r2SCAN+rVV10 gives Cs12PaO7 (space group R-3) an electrons per atom (filled shells, Cs 5p) of 5.9, a band centre from the Fermi level (filled shells, Cs 5p) of -10.08 eV, an electrons per atom (filled shells, Pa 6d) of 1.8, a band centre from the Fermi level (filled shells, Pa 6d) of -3.42 eV, an electrons per atom (filled shells, Pa 5f) of 1.5 and a band centre from the Fermi level (filled shells, Pa 5f) of -2.54 eV. DFT-r2SCAN predicts that bismuth orthotantalate (space group I41/a, no. 88) has an electron effective mass of 1.30 electron masses.